| formula | space group | theory | elastic constant C33 [GPa] | elastic constant C44 [GPa] | Voigt-Reuss-Hill Poisson ratio ν_VRH | polycrystalline longitudinal sound velocity [km/s] | polycrystalline transverse sound velocity [km/s] | elastic-constant Debye temperature T_D [K] |
|---|---|---|---|---|---|---|---|---|
| WTiC2 | #157 | DFT (PBEsol) | 487.9 | 117.2 | 0.352 | 6.163 | 2.947 | 443.6 |